Computed values

(Ca, Hf) co-doped layered hexagonal AlN with 8.33% Ca and 8.33% Hf on the cation sites, layers held flat, clamped to the wurtzite phase's (0001) plane at -1% biaxial strain, one quasi-random Al40Ca4Hf4N48 cell; HSE06 on r2SCAN+rVV10 geometries (remark: not checked against measurements); energy difference from the wurtzite film, E − E_film(wurtzite) 433.9 meV per formula unit
layered hexagonal (held flat) AlN with Ca on 8.33% of the cation sites and Zr on 8.33% of the cation sites, clamped to the wurtzite phase's (0001) plane at -2% biaxial strain, one quasi-random Al40Ca4Zr4N48 cell; HSE06 on r2SCAN+rVV10 geometries (remark: not checked against measurements); energy difference from the wurtzite film, E − E_film(wurtzite) 500.2 meV per formula unit